{"formula": "bare Ir(111) slab", "case": "surface Ir atom (bonded to 9 Ir, and to Si of the adsorbate; level with the adsorbate-free surface's top heavy atom; one of 2 alike) beside reacted SiBr4 (split into Br2Si (on Ir) and 2 × Br (on Ir)), areal coverage of 0.98 per square nanometer", "xc": "RPBE ΔSCF on r²SCAN+rVV10 geometries", "remark": "its lab check passed, but had no case like this; other products may be lower", "Ir 4f7/2 core-level binding energy relative to EF (calibrated against one experimental peak) [eV]": 60.42, "Ir 4f7/2 binding energy shift relative to the substrate peak [eV]": -0.39}